First-principles data

- unpassivated Rh(111) surface, reaction AlHMe2 → AlMe2* + H* (dissociative adsorption), 0.99 nm² surface cell: r2SCAN+rVV10 (remark: r2SCAN+rVV10's magnetism here may be an artefact; the saddle covers only a later part of the step) Bader charge on the reacting Rh atom in the transition state -0.46 e, Bader charge on the reacting Al atom in the transition state 2.22 e, Bader charge on the reacting H atom in the transition state -0.14 e